Task: estimate the AM05 result for AlIrO4 (space group P-42_1m) (remark: doubtful: it includes the strain energy of another functional's geometry).
Answer: ΔE relative to the I41md configuration 8.891 meV per atom